Si3N4, (0001) film, about 7 Å thick by DFT-r2SCAN => ionization potential (IP) 6.0 eV